formula; space group; case; method; energy of formation [eV]
BiRu3O6; R3, rhombohedral; neutral H_i center, supercell size: 30 atoms, reference: pure elements; DFT (r2SCAN); 0.28